Formula & System & Method & d(Cu–O) for the bond broken by the reaction [Å] & Mayer bond order of the Cu–O bond broken in the reaction & d(Al–C) for the bond broken by the reaction [Å] & Mayer bond order of the Al–C bond broken in the reaction & Cu-C internuclear distance for the bond formed in going from reactants to products [Å] & MBO of the Cu–C bond that forms in the reaction \\
\hline
an intermediate of the gas-phase ligand exchange Cu(P(CH3)3)(acac) + Al(CH3)3 → Cu(P(CH3)3)(CH3) + Al(acac)(CH3)2 & singlet, with both the old and the new bonds, off the path; acac: acetylacetonate & ωB97X-D3(BJ) & 2.05 & 0.47 & 2.05 & 0.78 & 2.22 & 0.37 \\